Calculated properties

| Crystal | Symmetry | System | Method | Remark | Result | lab value |
|---|---|---|---|---|---|---|
| rhombohedral BGaP2 | R3m | - | r²SCAN+rVV10 | - | hole effective mass (harmonic mean over directions) 0.262 m_0 | - |
| rock-salt BaS | - | +1% biaxial strain in the (001) plane | PBE+D3 | - | hole effective mass (harmonic mean over directions) 0.560 m_0; E_strained − E_unstrained 2.111 meV atom⁻¹; mean in-plane stress (negative in compression) 1.003 GPa | - |
| cassiterite (O2Sn) | - | -0.8% biaxial strain in the (001) plane | DFT-r2SCAN | - | hole effective mass (harmonic mean over directions) 1.394 m_0; E_strained − E_unstrained 1.788 meV atom⁻¹; mean in-plane stress (negative in compression) -2.711 GPa | - |
| zinc-blende CdTe | F-43m | +1% biaxial strain in the (001) plane | DFT (LDA) | - | hole effective mass (harmonic mean over directions) 0.116 m_0; E_strained − E_unstrained 0.565 meV atom⁻¹; mean in-plane stress (negative in compression) 0.422 GPa | unstrained CdTe (F-43m): hole mass 0.72 m_e |
| β-cristobalite-like CO2 | - | - | rev-vdW-DF2 | doubtful | hole effective mass (harmonic mean over directions) 2.448 m_0 | - |
| MgO | - | +4.5% shear strain between [001] and [110] | DFT-r2SCAN | - | hole effective mass (harmonic mean over directions) 0.906 m_0; E_strained − E_unstrained 9.259 meV atom⁻¹; shear stress σ_s 7.144 GPa | - |
| trigonal ordered Mg0.5Zn0.5O | P3m1 | +4.5% uniaxial strain along [0001] | DFT (LDA) | doubtful | hole effective mass (harmonic mean over directions) 0.755 m_0 | - |
| LiInO2 | I41/amd | +2% biaxial strain in the (001) plane, other dimensions held | WC | doubtful | hole effective mass (harmonic mean over directions) 1.577 m_0 | - |
| tetragonal CuKNa2O2 | I4mm | at 8 GPa | DFT (LDA) | doubtful | hole effective mass (harmonic mean over directions) 2.194 m_0 | - |
| orthorhombic GaIn2N3 | Immm | - | DFT-PBEsol | - | hole effective mass (harmonic mean over directions) 0.638 m_0; G_H 109.7 GPa; polycrystalline Young's modulus (Hill) 275.7 GPa; Poisson's ratio ν_H in the Hill approximation 0.256; aggregate compressional wave velocity V_P 6.407 km/s | - |
| tetragonal AlGa2P2Sb | I-4m2 | - | DFT-PBEsol | - | hole effective mass (harmonic mean over directions) 0.162 m_0; G_H 40.98 GPa; polycrystalline Young's modulus (Hill) 103.4 GPa; elastic stiffness c11 138.2 GPa; elastic stiffness c12 27.93 GPa | - |
| rock-salt SSr | Fm-3m | +1% uniaxial strain along [001] | DFT-PBE | - | hole effective mass (harmonic mean over directions) 0.524 m_0; E_strained − E_unstrained 0.901 meV atom⁻¹; σ (uniaxial, tension positive) 0.996 GPa | - |